At the r2SCAN+rVV10 level, a single W adatom on Cu(111) with Bi in a quarter of its top layer (remark: the adatom is metastable, as it's lower once it enters or rearranges the surface; functionals disagree on its spin; the added element's arrangement is assumed) shows a closest Cu separation at the energetically most favourable adsorption site of 2.50 Å, an adatom height at the lowest-energy site, relative to the outermost atom of the clean surface of 0.93 Å, a Bader charge in the most favourable adsorption site of 0.30 e and an absolute Hirshfeld spin moment of the adatom at its most stable site of 1.44 Bohr magnetons.